{"compound": "cadmium metastannate (CdSnO3)", "system": "(0001) thin film, about 15 Å thick (on the ordered crystal's own axes), with Mg for the outermost Cd", "method": "HSE06@PBE", "ionization potential (IP) [eV]": 7.35}
{"compound": "SnBi2Te4", "system": "two-dimensional (2D) nanosheet", "method": "PBEsol", "ionization potential (IP) [eV]": 5.07}
{"compound": "rock-salt ZnO", "space_group": "Fm-3m", "system": "(001) surface, 6.4 Å film", "method": "HSE06@PBE", "ionization potential (IP) [eV]": 6.46, "experiment": "ZnO (P63mc): ionisation energy = 7.4 eV"}
{"compound": "rhombohedral germanium(II) telluride", "system": "(11-20) facet, 4.2 Å film", "method": "PBE0@PBE", "ionization potential (IP) [eV]": 4.95}
{"compound": "trigonal silver aluminum disulfide (AgAlS2)", "space_group": "P3m1", "system": "(11-20) facet, 8.7 Å film", "method": "PBE", "ionization potential (IP) [eV]": 5.90}
{"compound": "stishovite (silicon(IV) oxide)", "space_group": "P4_2/mnm", "system": "(100) facet, 18.9 Å film", "method": "AM05", "ionization potential (IP) [eV]": 8.40, "experiment": "SiO2 (amorphous): ionisation energy = 9.4 eV"}
{"compound": "rhombohedral NaInF4", "space_group": "R-3m", "system": "(11-20) facet, 5.8 Å film", "method": "HSE06@PBE", "ionization potential (IP) [eV]": 10.78}
{"compound": "corundum-type In2O3", "space_group": "R-3c", "system": "(0001) surface, 9.7 Å film", "method": "PBE", "ionization potential (IP) [eV]": 6.42, "experiment": "In2O3 (Ia-3): ionisation energy = 8.15 eV"}